single Cu atom on freestanding pristine monolayer 1T-HfS2, TS for passing through the sheet
functional: r2SCAN+rVV10
remark: the spin state depends on the k-mesh
Hirshfeld moment of Cu: 0.01 μB
net spin moment: 1 μB